Calculated properties

Ti2CrPd [P4/mmm]
functional: DFT (r2SCAN)
formation energy: -0.31 eV per atom